Ir2Si (Pnma) by DFT (PBEsol) -> density of states N(E) averaged over approximately EF ± 0.4 eV 0.481 states/eV per atom
Fe3Al2Si3 (P-1), Br substituting for Si (6-fold site), 1 in 12 by r2SCAN meta-GGA (remark: doubtful) -> net spin magnetization integrated over the cell 1 μB, maximum atom-resolved spin moment 1.395 μB
Cu3AsS4 (Pmn2_1), P at the S position (P_S) (site 2 of 3), 1 of 16 replaced by DFT-LDA (remark: doubtful: it includes the strain energy of another functional's geometry) -> energy of substitution 0.98 eV
Cs2ThI6 (P-3m1) by DFT (PBEsol) -> calculated max. energy gap near EF 3.015 eV, calculated HOMO-LUMO gap 3.015 eV
CdGeN2 (cadmium germanium nitride) (I-42d) by HSE06 hybrid DFT -> calculated max. energy gap near EF 2.061 eV, calculated HOMO-LUMO gap 2.061 eV
TaVGe (Pnma), (010) surface, 3.4 Å film by r2SCAN+D3(BJ)-ATM -> density of states N(E) averaged over approximately EF ± 0.2 eV 0.808 states/eV per atom
MgTiIrPt(100) slab (I-4m2), 8.3 Å slab by DFT (PBEsol) -> surface energy per unit area 2.15 J m-2
CsRbH2Br2Cl2 (C2) by r2SCAN50 -> average volume per atom 30.8 Å³ per atom
LaCoPO (lanthanum cobalt oxyphosphide) (P4/nmm), (100) surface, 3.9 Å slab by DFT-LDA -> maximum atom-resolved spin moment 0.000 μB
AgGa3As2Se2 (P-4m2), Ca at the Ag position (Ca_Ag), 1 of 4 replaced by DFT-LDA -> calculated HOMO-LUMO gap 0.000 eV
Sc3PtC (Imma), neutral antisite Pt on the Sc sublattice (Pt_Sc) (15-fold site), pure-element reservoirs, 30-atom supercell by r2SCAN meta-GGA -> formation enthalpy 0.12 eV
Ti4CuNi (P4/mmm) by HSE12s -> average volume per atom 14.9 Å³ per atom
V3Mn2Fe(101) slab (P4/mmm), 10.8 Å slab by DFT (PBEsol) -> work function φ 3.94 eV
Rb2Na2Cu2SbP (Pm) by DFT (PBEsol) -> mass density 3.963 g/cm3, average nearest-neighbor distance 2.739 Å, unit cell dimension a 5.626 Å, b-axis lattice constant 5.442 Å, lattice parameter c 7.241 Å, conventional unit-cell parameter β 110.1 deg
MgY2Se3 (I4/mmm) by r2SCAN meta-GGA -> average volume per atom 23.0 Å³ per atom
Cs2Tl3Cl5 (C2/m) by HISS -> calculated band-gap energy 4.24 eV
VPt2SSe5, nanosheet by DFT (PBEsol) -> calculated HOMO-LUMO gap 0.148 eV, calculated max. energy gap near EF 0.277 eV
Hf2VSnS8 (P2/m), sheet, 2 layers by r2SCAN meta-GGA -> magnetic moment per atom 0.08 μ_B/atom
Zr2NbCN2 (I4/mmm) by DFT-LDA (remark: doubtful: it includes the strain energy of another functional's geometry) -> E_f -1.80 eV/atom
Hf2Zn3, film, in (001) orientation,, thickness ≈ 8 Å, Hg substituted for the outermost Zn by DFT (PBEsol) -> average nearest-neighbor distance 2.694 Å, vertical height h between the lowest and highest atoms 7.461 Å, shortest interatomic distance between a substituted site and the remainder of the film 2.804 Å
Sc2PBi (R-3m) by PET-OMAD-S (machine-learned potential) -> lowest q = 0 optical phonon frequency ν_opt (minus sign if imaginary) 105.8 cm⁻¹
ThCr2Si2-type BaRh2As2 (I4/mmm), (101) surface, 11.5 Å film by WC -> density of states N(E) averaged over approximately EF ± 0.2 eV 0.531 states/eV per atom
PrTlTe2(11-20) slab (R-3m), 4.5 Å slab by DFT (PBEsol) -> magnetic moment per atom 0.50 μ_B/atom
ZrSeTe, neutral Zr vacancy (V_Zr) in a sheet, 36 atoms per supercell by r2SCAN meta-GGA -> calculated max. energy gap near EF 0.804 eV, calculated HOMO-LUMO gap 0.804 eV
ordered ZnSe0.5Te0.5 (P3m1), neutral Zn vacancy (V_Zn) (site 6 of 8), 48 atoms per supercell by r2SCAN+D3(BJ)-ATM (remark: doubtful) -> net spin magnetization integrated over the cell 0.222 μB, maximum atom-resolved spin moment 0.042 μB
NbSn2 (I4/mcm) by DFT-LDA -> density of states N(E) averaged over approximately EF ± 0.2 eV 0.641 states/eV per atom
Rb2In2SeS3 (Pm) by AK13 (remark: doubtful) -> electron effective mass m* 0.61 m0
Ba3Mg2In7 (C2/m) by r2SCAN+SOC -> density of states N(E) averaged over approximately EF ± 0.4 eV 0.431 states/eV per atom
HfTi2ZrO8 (I-4) by revTPSS (remark: doubtful: it includes the strain energy of another functional's geometry) -> E_f -3.25 eV/atom
LaPdAuSn2 (P21/m) by PET-OMat-S (machine-learned potential) -> G_VRH 19.54 GPa, Young's modulus (Voigt–Reuss–Hill average) 54.32 GPa, polycrystalline Poisson's ratio ν (Hill average) 0.390, longitudinal wave velocity of the polycrystalline aggregate 3.394 km s⁻¹, polycrystalline transverse sound velocity 1.441 km s⁻¹, Debye temperature from elastic wave velocities 168.2 K
ordered PbS0.875Se0.125 (Cmmm), neutral antisite Se on the S sublattice (Se_S) (site 3 of 3), pure-element reservoirs, 32-atom supercell by DFT (PBEsol) -> formation enthalpy 0.10 eV
Ba4Mg3 (I4/mmm) by MACE-MPA-0 (machine-learned potential) -> average volume per atom 44.1 Å³ per atom